Calculations on interstitial P in NiSi (space group Pnma) (another low site, P takes a site of Ni and pushes that atom out, P next to 3 Ni and 4 Si, host Ni displaced off the lattice sites, 0.54 Å from the nearest ideal Ni site) with r2SCAN (remark: rough, from a coarse k-mesh) yield a trace of the relaxation volume tensor of 17.8 Å^3.
Calculations on the Cu_Ga-Ga_As associate in zinc-blende GaAs (ground-state configuration in each charge state) with HSEsol yield a relaxation volume ΔV_rel of the -2 charge state, Fermi energy at the valence band edge of 0.2 Å^3, a V_rel (q = -2, EF = CBM) of -35.1 Å^3, a linear strain dependence of the formation energy under in-plane biaxial tension on (001), defect charge -2, Fermi level pinned at the valence band edge of -1 meV/%, a dE_f/dε for uniaxial stress ∥ [110] (ε > 0 in tension, q = -2, EF = E_VBM, min. over orientations) of -47 meV/% and a maximum strain derivative of the defect formation energy over orientations, uniaxial tension along [110], charge state -2, Fermi level at the VBM of 46 meV/%.
With DD-r2SCAN, we obtain for Hf on Al's site next to Ti on Al's site in wurtzite AlN (space group P63mc) (in its lowest form at each charge) (remark: the spin is unsure; not checked against measurements) a relaxation volume ΔV_rel of the -1 charge state, Fermi energy at the valence band edge of 16.6 Å^3, a V_rel (q = -1, EF = CBM) of 9.5 Å^3, a linear strain dependence of the formation energy under in-plane biaxial tension on (001), defect charge -1, Fermi level pinned at the valence band edge of -473 meV/%, a dE_f/dε for uniaxial stress ∥ [100] (ε > 0 in tension, q = -1, EF = E_VBM, min. over orientations) of -197 meV/% and a maximum strain derivative of the defect formation energy over orientations, uniaxial tension along [100], charge state -1, Fermi level at the VBM of -128 meV/%.
With DD-r2SCAN, we obtain for the Sc_Si-O_i associate in 4H-SiC (space group P6_3mc) (ground-state configuration in each charge state) (remark: not checked against measurements) a relaxation volume ΔV_rel of the -1 charge state, Fermi energy at the valence band edge of 19.1 Å^3, a V_rel (q = -1, EF = CBM) of 18.7 Å^3, a linear strain dependence of the formation energy under in-plane biaxial tension on (001), defect charge -1, Fermi level pinned at the valence band edge of -665 meV/%, a dE_f/dε for uniaxial stress ∥ [100] (ε > 0 in tension, q = -1, EF = E_VBM, min. over orientations) of -329 meV/% and a maximum strain derivative of the defect formation energy over orientations, uniaxial tension along [100], charge state -1, Fermi level at the VBM of -138 meV/%.